Simulation summary

formula  case  theory  remark  a$_{iso}$ for ⁶⁹Ga [MHz]  smallest-magnitude principal value of the ⁶⁹Ga hyperfine tensor [MHz]  intermediate-magnitude principal component of the gallium-69 hyperfine interaction [MHz]  largest-magnitude principal value of the ⁶⁹Ga hyperfine tensor [MHz]
amorphous form of Ga$_2$O$_3$  Ga atom (neighbours O at 1.85, 1.85 and 1.89 Å; nearest metal Ga at 2.82 Å; 1.41 Å from the defect) with the most spin in its sphere at an O vacancy with one H 2.9 Å away (charge 0; as H on metal; the missing O was bonded to 3 Ga; the metals nearest to the vacant site are Ga at 1.4 Å, Ga at 1.8 Å, Ga at 2.6 Å, Ga at 3.4 Å and Ga at 3.5 Å)  HSE06 on r²SCAN geometries  not checked against measurements; a learned potential made the glass; this method's Ga and In couplings were 30 to 70% too small in two measured radicals; the isotropic part lacks core polarization; this form is never the stable one in HSE06  2190  2117  2122  2332